First-principles data

Calculations on Zn3ScAlS6 (space group R3m) with HISS yield a calculated smallest direct gap of 2.168 eV.
With TPSSh, we obtain for Cs5CuO2Te (space group P4/mmm) a calculated smallest direct gap of 1.770 eV.
Calculations on Au2SiS3 (space group Cc) with GW (G0W0 from r²SCAN) yield a calculated smallest direct gap of 2.779 eV.
With PBEsol, we obtain for ScAg3As2O8 (space group C2/m) (uniaxial strain ε = +1% along [010]) a calculated smallest direct gap of 1.026 eV.